Calculated properties

At the r2SCAN meta-GGA level, Mg migration by the vacancy mechanism in NbAl3 (I4/mmm) (on Al's site, paired with a vacancy of Al) (remark: this method missed its lab check) shows an activation energy of diffusion at a fixed vacancy concentration of 1.22 eV. According to r2SCAN meta-GGA, hexagonal tungsten carbide (WC) (P-6m2) (WC prototype, under negative hydrostatic pressure) has a volume change (at 0.8% mean linear strain) of 2.4 %, a volume change (at 2% mean linear strain) of 6.1 %, a volume change (at 4% mean linear strain) of 12.5 %, a volume change (at 6% mean linear strain) of 19.1 %, a volume change (at 8% mean linear strain) of 26.0 % and a volume change (at 10% mean linear strain) of 33.1 %. According to HSE06 hybrid DFT, H_i defect in amorphous In-Sn oxide, cation ratio In:Sn = 1:1 (site average) (remark: a learned potential made the glass; probably too shallow; leaves out levels buried in the valence band, so may be too shallow) has a filled Kohn-Sham level of H relative to the conduction band minimum (charge -1) of -1.68 eV. According to r²SCAN+rVV10//rev-vdW-DF2, HCOOH on CH2CHCHCH2-precovered Ru(0001) (2.0 CH2CHCHCH2/nm²) (1.02 nm² of surface per periodic cell) (remark: the same calculation in rev-vdW-DF2 missed its lab check on clean surfaces) has an adsorption energy (negative if bound) of -0.98 eV and a change in adsorption energy from the clean surface (positive if weaker) of 0.04 eV. At the RPBE-D3(0) on r²SCAN+rVV10 geometries level, one Br atom on free-standing monolayer 1H-MoS2 with one S vacancy in the upper face (at the transition state for passing through) (remark: bonds of the sheet break open) shows a net spin moment of 1 μB. At the r²SCAN+rVV10 level, NO on unpassivated GaAs(110) (molecular adsorption, coverage 0.74 nm⁻²) shows a deformation energy of the surface of 0.05 eV, a deformation energy of the adsorbate of 0.00 eV, an interaction energy of the deformed adsorbate and surface of -0.57 eV, a nonlocal dispersion term of the adsorption energy of -0.11 eV, a zero-point energy change on adsorption of 0.03 eV and a highest harmonic wavenumber of the adsorbate of 1792 cm-1. At the r²SCAN on HSE06 geometries level, Ni on Zr's site in monoclinic ZrO2 (P21/c) (charge 0, spin 1, about C1 symmetry) (remark: a lower, rearranged state exists) shows a net spin on all the Ni atoms of 0.97 electrons, a net spin on all the O atoms of 1.05 electrons and a net spin on all the Zr atoms of -0.02 electrons. At the GGA-PBEsol level, W interface diffusion at the Mo(110) ∥ TaN(0001) CSL interface (WC-type TaN, Ta termination) (lattices matched 15:14 by surface cells, in-plane rotation 0.4°, TaN lattice strained to fit by 1.4% and -0.7%) (remark: the same calculation in r2SCAN missed its lab check; an idealized interface) shows an activation energy including any defect formation (along [-111]) of 4.61 eV, an activation energy including any defect formation (along [1-12]) of 4.29 eV, an activation energy in the easiest direction minus the bulk's of -0.19 eV and an activation energy in the easiest direction minus the bulk's, plus the segregation energy of -0.20 eV. At the GGA-PBEsol level, cubic silicon carbide (SiC) (F-43m) (relaxed [100] tensile loading at a fixed hydrostatic pressure of 8 GPa, with the pressurized crystal as the stress and strain reference) (remark: not checked against measurements) shows an ideal tensile strength (first peak of the true stress) of 102.9 GPa and an engineering tensile strain at the peak stress of 32.5 %. At the B3LYP-D4/C-PCM with no outer waters level, aqueous [Bi(H3SiO4)(OH)(H2O)5]⁺ (distorted pentagonal bipyramidal, singlet, ligand bound by 1 O, protonated at O ×3; ligand, in any protonation state: silicate) shows a bond length from Bi to the ligand's O of 2.202 Å, a bond length from Bi to hydroxide of 2.147 Å, a shortest bond length from Bi to water of 2.505 Å and a longest bond length from Bi to water of 2.878 Å. At the r²SCAN+rVV10 level, CoCp2 adsorbed on bare rutile TiO2(110) (coverage 0.87 per nm², intact) (remark: the gap nearly closes, so it's sensitive to the cell and method) shows a shortest nonbonded distance from adsorbate H to surface Ti of 2.97 Å, a largest change in Co-C bond length on adsorption of -0.081 Å and a largest change in C-C bond length on adsorption of 0.018 Å. At the LDA on r²SCAN+rVV10 geometries level, a freestanding (210)-oriented antipolar Pbca Hf0.5Zr0.5O2 thin film with a thickness of 8 cation layers (indexing cell: 10.0 × 5.2 × 5.1 Å, cation order: alternating Hf/Zr planes, H2O coverage: 3 per 73 Å² cell on each face) (remark: not checked against measurements) shows an energy relative to the bulk monoclinic (P21/c) phase and free H2O at 0 K of 155.9 meV per cation and an energy of the crystal that it was cut from relative to the bulk monoclinic (P21/c) phase of 27.2 meV per cation. At the PBEsol ΔSCF on r²SCAN geometries level, a nitrogen–chlorine defect pair (NO–ClO) in cubic copper(I) oxide (Cu2O) (Pn-3m) (charge 0, atom: Cl with 4 Cu at 2.14 to 2.80 Å, part of the defect) (remark: such values missed their lab check, which had only other elements) shows a core-level Cl 2p binding-energy shift (relative to Cl on O's site at charge +1) of -1.35 eV. According to r2SCAN meta-GGA, B on Si's site next to Ti on Hf's site in HfSiO4 (I41/amd) (charge -1, C2v symmetry, local vibrational mode: the 4th highest of 4, mostly of atoms other than the defect's B, in a phonon gap) (remark: its lab check passed, but had no case like this) has an isotope shift of the harmonic wavenumber (¹⁰B in place of ¹¹B at the defect's B) of 1.2 cm-1. According to harmonic transition-state theory on r²SCAN+rVV10//rev-vdW-DF2, the reaction Ni(CH2CHCH2)(Cp)* → Ni(cyclo[CCHCHCHCH])(CH2CHCH2)* + H* on Ni-terminated δ-Ni2Si(100) (axes b < a < c) (remark: the same calculation in rev-vdW-DF2 missed its lab check on barriers; an adsorbate's ring lies on the surface, and has nearly left its metal; close to its periodic image, so may depend on the cell's size; the barrier may be too low, as DFT didn't follow the whole path) has a log10 of the forward rate constant in s⁻¹ (200 °C) of -0.2, a log10 of the forward rate constant in s⁻¹ (300 °C) of 2.2, a log10 of the forward rate constant in s⁻¹ (400 °C) of 3.9 and a log10 of the backward rate constant in s⁻¹ (300 °C, per site at unit coverages) of 1.8. According to r²SCAN ΔSCF on r²SCAN+rVV10 geometries, a surface Si atom (bonded to 3 N, and to O of the adsorbate; 0.2 Å above the adsorbate-free surface's top heavy atom) beside intact adsorbed H2O on pristine (10-10) facet of β-phase Si3N4 (at a coverage of 0.76/nm²) (remark: its lab check passed, but had no case like this) has a core-level Si 2p3/2 binding energy (from the vacuum level of the adsorbate-free surface, calibrated to one measured line) of 108.57 eV, a core-level Si 2p3/2 binding-energy shift (relative to the substrate's own line) of 1.18 eV, an initial-state part of the Si 2p3/2 shift (relative to the substrate's own line) of 0.93 eV and a final-state (screening) part of the Si 2p3/2 shift (relative to the substrate's own line) of 0.25 eV. According to r²SCAN + one-dimensional multiphonon theory with HSE06 coupling, Sn on La's site in hexagonal La2O3 (P-3m1) (net spin 0 μB at charge +1 and 1 μB at charge 0, in a metastable form at charge 0) (remark: one charge is never the lowest (negative U); the carrier changes its orbital on the way; one vibration describes it poorly; the host also self-traps holes; other routes probably dominate; such values missed their lab check badly, and real capture can be far faster) has a direct multiphonon capture cross-section at 300 K (hole capture at charge 0) of 2.9e-20 cm². According to r²SCAN on HSE06 geometries, Sc on Ga's site next to a vacancy of N in wurtzite GaN (P63mc) (charge +2, spin 1/2, about Cs symmetry, nucleus: Ga with 4 N at 1.92 to 1.98 Å, 6.35 Å from the atom with the most spin, mean of 2 alike) (remark: rough, as it's sensitive to the k-mesh; the isotropic part lacks core polarization; in a test radical the isotropic part was over 25% off the all-electron value) has an isotropic ⁶⁹Ga hyperfine coupling a of 21.5 MHz and an axial ⁶⁹Ga hyperfine coupling b (A∥ = a + 2b) of 1.55 MHz. According to LAK on r²SCAN geometries, an O atom (bonded to 3 In and 1 Zn; 3.11 Å from the defect) at an O vacancy (charge +2; the missing O was bonded to 2 In and 1 Zn; nearest metals Zn at 2.1 Å, In at 2.4 Å, In at 2.8 Å, Zn at 3.1 Å and Zn at 3.1 Å) in amorphous indium gallium zinc oxide with an atomic ratio of In:Ga:Zn = 2:1:3 (remark: such values missed their lab check; a learned potential made the glass; includes a lasting rearrangement of the glass) has a quadrupole coupling C_Q of ¹⁷O of 1.95 MHz. According to RPBE at r²SCAN's lattice, a hydrogen–beryllium defect pair (H_i–Be_B) in cubic boron arsenide (charge 0, Cs symmetry, local vibrational mode: the 3rd highest of 5) (remark: may lie within the host's longitudinal optical band) has a harmonic wavenumber (64-site cell, one k-point) of 748 cm-1. At the r²SCAN+rVV10 level, an orthorhombic (Pca2_1) Hf0.5Zr0.5O2(001) ferroelectric capacitor with Ti-terminated TiN(111) electrodes at zero bias (8 cation planes thick, ordered alloy, rock-salt TiN strained to fit the film, single domain, polarization counted from cubic fluorite, with Sn in place of all the outermost cations at its top interface, polarized toward the top interface, at the interface that the polarization points toward) (remark: not checked against measurements; an interface reacted) shows a distance from the film's outermost cations to the electrode's first plane of 2.63 Å, a buckling of the electrode's first plane of 0.16 Å, a Bader charge of the nearer half of the electrode of 9.15 e/nm², a mean Bader charge of the film's outermost O of -1.34 e and a greatest height of the film's O beyond its outermost cations of 1.62 Å. According to rev-vdW-DF2//r²SCAN+rVV10, the reaction Sn(CF3COO)* + F* + CF3COOH(g) → Sn(CF3COO)2* + HF(g) at a top Sn atom (originally bonded to 6 F) on SnF4(001) (simulation cell with a 1.65 nm² cross-section parallel to the surface) (remark: not checked against measurements; a state may be metastable) has a reaction energy of the ligand's uptake of 0.08 eV. According to rev-vdW-DF2, the reaction ZrCpCl3* + AlCl3* → ZrCpCl2* + AlCl4* on Al-terminated D023-ZrAl3(110) (remark: this method puts whole depositions too far uphill) has a reaction energy (each species adsorbed separately) of -0.08 eV. At the optB86b-vdW on r²SCAN geometries level, vanadium on the copper site in tetragonal copper dialuminide (CuAl2) (I4/mcm) (remark: not checked against measurements) shows a solution energy (against bulk V and bulk Cu) of 1.14 eV. According to PBE0-D3(BJ)//ωB97X-D3(BJ), gaseous SiF3(hmds) (name: (bis(trimethylsilyl)amino)trifluorosilane) (remark: not checked against measurements; the ion is at best metastable; a dipole-bound anion wouldn't show in this basis) has an adiabatic electron affinity of -0.70 eV. At the r²SCAN+rVV10 level, polar orthorhombic (Pca21) ZrO2 with Al on 3.12% of the cation sites and H on 1.56% of the anion sites (stress-free, one quasi-random Zr31AlO63H cell, uniform polarization reversal with the polar and spacer layers swapping roles) (remark: this method missed its lab check; real films switch at far lower fields) shows an intrinsic coercive field from the path's steepest slope (forward) of 9.9 MV/cm and an intrinsic coercive field from the path's steepest slope (backward) of 7.4 MV/cm. At the PBEsol ΔSCF on r²SCAN+rVV10 geometries level, a surface Zn atom (bonded to 2 O and F, and to I of the adsorbate; 1.1 Å below the adsorbate-free surface's top heavy atom) beside reacted SiH2I2 (split into FH2ISi (with F from the slab, with no bond to the surface) and I (on Zn)) on ZnO(10-10) (wurtzite), fluorinated, 11.9 F per square nanometre (at a coverage of 0.75/nm²) (remark: its lab check passed, but had no case like this; the surface is metastable, as it has a lower form; its calibration, in a metal, may not carry over; other products may be lower) shows a core-level Zn 2p3/2 binding energy (from the vacuum level of the adsorbate-free surface, calibrated to one measured line) of 1027.96 eV. At the HSE06 hybrid DFT level, Cu on Ti's site in tetragonal SrTiO3 (I4/mcm) (net spin 1 μB at charge +2 and 0 μB at charge +1) (remark: a lower electronic state was found; depends on the cell's size; may include a distortion of the host itself; such barriers missed their lab check, and real ones can be far lower) shows a classical capture barrier from the configuration-coordinate curves (hole capture at charge +1) of 0.13 eV. According to RPBE ΔSCF on r²SCAN+rVV10 geometries, a surface Ti atom (bonded to 8 Si, and to 5 C of the adsorbate; 0.4 Å above the adsorbate-free surface's top heavy atom) beside intact adsorbed HfCp(NMe2)3 on clean C54-TiSi2(001) (at a coverage of 0.64/nm²) (remark: its lab check passed, but had no case like this; the thin slab distorts; the surface is metastable, as it has a lower form; partly dissociated, with a bond stretched by over 18%; its calibration, in a metal, may not carry over; at best metastable, as a reacted form is lower) has a core-level Ti 2p3/2 binding energy (from the Fermi level, calibrated to one measured line) of 454.24 eV. According to G0W0@ωB97X-D3(BJ)//ωB97X-D3(BJ), gaseous AlMe(NCO) (name: (isocyanato)(methyl)aluminium) (remark: not checked against measurements) has a binding energy of occupied level 1 (counted from the highest, with levels of like energy grouped) of 8.1 eV, a binding energy of occupied level 2 (counted from the highest, with levels of like energy grouped) of 11.3 eV, a binding energy of occupied level 3 (counted from the highest, with levels of like energy grouped) of 11.5 eV, a binding energy of occupied level 4 (counted from the highest, with levels of like energy grouped) of 12.2 eV, a binding energy of occupied level 5 (counted from the highest, with levels of like energy grouped) of 14.4 eV and a binding energy of occupied level 6 (counted from the highest, with levels of like energy grouped) of 15.7 eV. According to optB88-vdW//rev-vdW-DF2, the elementary step O3* → O2* + O* on O-covered Rh(211) with 7.5 preadsorbed O atoms per nm² (1.07 nm² of surface per periodic cell) (remark: the same calculation in rev-vdW-DF2 missed its lab check on clean surfaces' barriers; a stray imaginary mode, so a lower structure may lie near; an adsorbed state may be short-lived; it may split as it lands; the layer rearranges into a higher form than its reference, and a lower one may exist; no saddle, as the path falls straight to the products) has an energy of the proposed path's top above the adsorbed reactant of 0.04 eV. At the r2SCAN meta-GGA level, tin diffusing by the vacancy mechanism in hexagonal tantalum diboride (TaB2) (P6/mmm) (on the Ta sublattice, in a pair with one Ta vacancy) (remark: not checked against measurements; the ideal crystal is unstable in this method; activation energies built on it missed their lab check) shows a migration barrier (within the (001) plane) of 4.99 eV, a upper bound on the migration barrier (in all three dimensions) of 7.90 eV and a top of the highest hop in which the guest moves (above the lowest guest-vacancy pair) of 0.93 eV.